Computed values

crystal; symmetry; system; theory; remark; result; experiment
Cu; Fm-3m; -; GGA-PBEsol; -; cell length a 3.568 Å; a = 3.61 Å (fcc, 298 K)
CsICl2 (11-20) surface; R-3m; t_film = 9.0 Å; GGA-PBEsol; doubtful: it includes the strain energy of another functional's geometry; surface energy per unit area 0.07 J/m^2; -